Simulation summary

Task: estimate the r2SCAN+rVV10 result for one NO molecule on free-standing monolayer h-BN with a triangular nine-atom hole (six B and three N) whose 9 rim atoms each carry one H (at the transition state for passing through).
Answer: N-O bond length in the molecule 1.160 Å, in-plane dilation Δr of the opening, as the mean displacement of the closest atoms away from the guest 0.05 angstrom, largest shift in position of a sheet atom 0.36 angstrom, deformation energy E_def of the sheet 0.05 eV and magnetic moment from the integrated net spin density 1 μ_B